{"compound": "asymmetric Σ75 grain boundary (3 4̄ 0)/(2 1̄1 10) (52.2°) of Cu (fcc) with F at the interface", "system": "lowest-energy configuration from the search, coverage 4.17 nm⁻²", "method": "r²SCAN", "remark": "the solute changed the boundary's structure", "nearest-neighbor F-Cu distance (shortest) [Å]": 2.01, "average atoms-in-molecules (AIM) charge of the F solutes [e]": -0.76, "average Voronoi volume of the F solute atoms [Å3]": 11.4}